Simulation summary

silicon-doped tetragonal-phase HfO2 (P42/nmc), doping level 6.25% of cation sites, in-plane lattice fixed to the polar phase's (001) plane at -3% biaxial strain, most stable orientation of this phase, one Hf30Si2O64 special quasirandom structure by r²SCAN+rVV10 (remark: the tetragonal cell is distorted, and is tetragonal only on average) → mean atomic charge of Si from Bader analysis 3.32 e, mean atomic charge of Hf from Bader analysis 2.73 e, mean atomic charge of O from Bader analysis -1.38 e